formula & symmetry & method & remark & formation enthalpy [eV per atom] \\
\hline
RuSn$_{2}$ & I4/mcm & GGA-PBEsol & - & -0.2 \\
NbWCu2Rh2 & Imm2 & SevenNet-l3i5 (machine-learned potential) & - & -0.1 \\
W$_{5}$Al$_{2}$C$_{3}$ & R$\bar{3}$m & SevenNet-l3i5 (machine-learned potential) & - & 0.0 \\
Y$_{2}$PtZnO$_{6}$ & R$\bar{3}$ & r2SCAN meta-GGA & - & -2.5 \\
TiCrB$_{4}$ & P6/mmm & RPA@PBEsol & doubtful: it includes the strain energy of another functional's geometry & -0.7 \\
Na$_{2}$HCl & P4/mmm & DFT-LDA & - & -1.1 \\
Cu$_{2}$CdHfSe$_{4}$ & Aem2 & GGA-PBEsol & - & -0.5 \\
RuRhNi$_{3}$Al$_{5}$ & P4mm & GGA-PBEsol & - & -0.8 \\